First-principles data

MgCd3O4 (space group Pmmm), Gd on Cd's site, site 2t at 0.5 0.5 0.24 / r2SCAN with HSE06 band edges (remark: further charges may be stable; Its formation energy is below zero at every Fermi level, so either the crystal takes up this defect in bulk, or a competing phase that would limit it isn't listed; 4f levels left out) / (+/0) CTL above the VBM: 1.28 eV
Ni2In on AlAs(110) / r2SCAN / energy per unit interface area: 0.81 J m⁻²
ZrK2Ge2O7 (space group C2/c, no. 15), substitutional niobium impurity at the zirconium site / r2SCAN with HSE06 band edges / spectral width of the emission at room temperature (h⁺ capture, initial q = 0): 0.70 eV
CrScF6 (space group Fm-3m, no. 225) / r2SCAN + SOC / magnetocrystalline anisotropy K: -0.017 MJ/m³ / E_MCA: -0.013 meV per magnetic atom
Al0.5625Ga0.4375As0.3125Sb0.6875/GaSb on GaSb(001) / HSE06 + SOC / conduction band step from Al0.5625Ga0.4375As0.3125Sb0.6875 to GaSb: -0.254 eV
RbY6C2Br12 (space group P-1) / HSE06 / calculated band-gap energy: 0.98 eV
Na3VO4·3H2O (space group R3, no. 146), oxygen vacancy, crystallographic site 3a located at 0, 0, 0.81 / r2SCAN with HSE06 band edges (remark: further charges may be stable) / (2+/+) CTL above the VBM: 3.51 eV / (2+/+) CTL below the CBM: 2.19 eV / (+/0) CTL above the VBM: 3.67 eV / (+/0) CTL below the CBM: 2.04 eV
F-43m SiGe(110)/I-42d CuGaSe2(110) interface / r2SCAN+rVV10 with dielectric-dependent hybrid r2SCAN band edges (remark: not checked against measurements) / valence band step from CuGaSe2 to SiGe: 0.57 eV / conduction band step from CuGaSe2 to SiGe: 0.27 eV
Ba4Ga2O (space group P21/m) / r2SCAN+rVV10 / plasma frequency: 1.25 eV / root-mean-square Fermi velocity: 1.78 ×10⁵ m/s / bulk resistivity × electron mean free path: 60.1 ×10⁻¹⁶ Ω m² / minimum plasma frequency: 1.18 eV / maximum plasma frequency: 1.35 eV / figure of merit ρλ along the optimal transport axis: 51.6 ×10⁻¹⁶ Ω m²
Pb2Au2Rb (space group C2/m, no. 12) / r2SCAN / electric field gradient Vzz at Au: 29.9 ×10²¹ V/m² / asymmetry parameter η of the Au EFG tensor: 0.25
Mg3IrPd2Ga3 (space group P-62m) / r2SCAN / electric field gradient Vzz at Ir: 17.2 ×10²¹ V/m² / asymmetry parameter η of the Ir EFG tensor: 0.00
CoFeMn6 (space group P4/mmm, no. 123) / r2SCAN + SOC / m_orb(Fe) for M ∥ a: 0.022 μB / m_orb(Co) for M ∥ a: 0.050 μB
PtPd3Ca2 (space group R-3m, no. 166) / r2SCAN / electric field gradient Vzz at Pt: -24.4 ×10²¹ V/m² / asymmetry parameter η of the Pt EFG tensor: 0.00
Sr4AsSe2 (space group Cmcm, no. 63) / r2SCAN+rVV10 / net magnetic moment μ: 0.00 μ_B/atom
Ca2IrAu (space group P4/mmm), 197Au Mössbauer spectrum / r2SCAN / quadrupolar splitting for Au: -0.18 mm/s / electric field gradient Vzz at Au: -1.70 ×10²¹ V/m² / asymmetry parameter η of the Au EFG tensor: 0.00
Au2La2Sr (space group P4/mbm, no. 127) / r2SCAN / electric field gradient Vzz at Au: 14.8 ×10²¹ V/m² / asymmetry parameter η of the Au EFG tensor: 0.30 / Au NQCC (absolute value): 195 MHz / highest ν_NQR(Au): 99.1 MHz
Ag2RhV2Se6 (space group P-1) / r2SCAN / CBM effective mass: 2.40 m_e
SnCdCu2Se2S2 (space group Fmm2, no. 42), holes / HSE06 + SOC / maximum power factor per unit relaxation time (PF/τ) for Seebeck magnitudes ≥ 100 μV/K at room temperature: 11 ×10¹⁰ W/(m K² s)
TaTeO5 (space group P1, no. 1) / r2SCAN / barrier height for polarisation switching, upper bound: 77.6 meV/atom / polar double-well depth (upper bound): 74.2 meV/atom / ideal polarisation reversal field (upper limit): 88.5 MV/cm
GaInO3 II / r2SCAN / orientation-averaged linear CTE (200 K): 4.0 ppm/K / orientation-averaged linear CTE (300 K): 5.6 ppm/K / orientation-averaged linear CTE (400 K): 6.4 ppm/K / orientation-averaged linear CTE (500 K): 6.9 ppm/K / orientation-averaged linear CTE (700 K): 7.3 ppm/K / orientation-averaged linear CTE (1000 K): 7.6 ppm/K
Cu5Ni12La2 (space group R-3m, no. 166) / r2SCAN + SOC / magnetocrystalline anisotropy K: 0.23 MJ/m³ / E_MCA: 0.030 meV per magnetic atom
SnGeTe2 (space group Pnma) / r2SCAN + SOC (remark: The undoped crystal's own electrons and holes change the coefficient by 10 μV/K or more up to 10¹⁸ per cm³ at 300 K, up to 10¹⁹ at 600 K and up to 10²⁰ at 900 K, and the second set's often at heavier doping and lower temperature too. Those values, of which some even have their sign reversed, hang on the gap, and on giving electrons and holes the same relaxation time. r2SCAN usually makes a gap too narrow. HSE06 gives these bands a gap of 0.47 eV) / intrinsic Seebeck coefficient along the c axis at room temperature: -223 μV K⁻¹ / intrinsic Seebeck coefficient along the c axis at 600 K: -158 μV K⁻¹ / intrinsic Seebeck coefficient along the c axis at 900 K: -159 μV K⁻¹
lithium propanoate (space group P21/c, no. 14), holes / HSE06 + SOC (remark: The holes are so heavy that they may hop rather than move in bands, which the calculation assumes) / S (600 K, doping 1e+18 cm⁻³): 894 μV K⁻¹ / S (600 K, doping 1e+19 cm⁻³): 696 μV K⁻¹ / S (600 K, doping 1e+20 cm⁻³): 498 μV K⁻¹ / S (600 K, doping 1e+21 cm⁻³): 299 μV K⁻¹
Cs3Ba(PO4)2 (space group C2/m) / r2SCAN shifted to the HSE06 gap / theoretical maximum power conversion efficiency of a 0.5 μm thick solar cell from direct absorption: 6.2 %
Sr4IrO6 (space group R-3c) / r2SCAN / absolute local spin moment on Ir including SOC: 0.12 μB / total spin magnetic moment with spin-orbit coupling: 0.24 μB per formula unit
Ga2PtPdCa (space group I-4m2, no. 119) / r2SCAN / electric field gradient Vzz at Pt: -2.75 ×10²¹ V/m² / asymmetry parameter η of the Pt EFG tensor: 0.00
Al6C3N2 (space group R-3m, no. 166), carbon-on-nitrogen antisite, under the most favorable growth conditions for the defect / r2SCAN with HSE06 band edges (remark: further charges may be stable) / formation energy with the Fermi level at midgap: 0.06 eV
Au2NiSc8 (space group C2/m, no. 12), 197Au Mössbauer spectrum / r2SCAN / quadrupolar splitting for Au: -2.16 mm/s / electric field gradient Vzz at Au: -19.6 ×10²¹ V/m² / asymmetry parameter η of the Au EFG tensor: 0.49
AcHoO3 (space group Pnma, no. 62) / r2SCAN (remark: 4f levels left out) / formation energy with SOC: -3.786 eV/atom
defect chalcopyrite cobalt thiogallate / r2SCAN / 1D u_rms(Co) at 298 K: 0.094 Å / 1D u_rms(Ga) at 298 K: 0.094 Å / 1D u_rms(S) at 298 K: 0.094 Å
HgV2P4O14 (space group P-1, no. 2) / r2SCAN+U / electric field gradient Vzz at Hg: -47.3 ×10²¹ V/m² / asymmetry parameter η of the Hg EFG tensor: 0.45 / Hg NQCC (absolute value): 442 MHz / highest ν_NQR(Hg): 228 MHz
disilver dimolybdate (space group P-1, no. 2), substitutional niobium impurity at the molybdenum site, 2i site at (0.24, 0.73, 0.04), in equilibrium with the host's decomposition products / r2SCAN with HSE06 band edges / formation energy with the Fermi level at midgap: 0.59 eV